When Li on Zn's site in InGaZnO4 in P2/m (Ga and Zn ordered in rows, charge -1, atom: Ga with 5 O at 1.87 to 2.05 Å, 3.1 Å from the defect) is calculated with HSE06 ΔSCF on r²SCAN geometries (remark: such values missed their lab check, which had only other elements), the core-level Ga 2p binding-energy shift (relative to the perfect crystal) is -0.49 eV.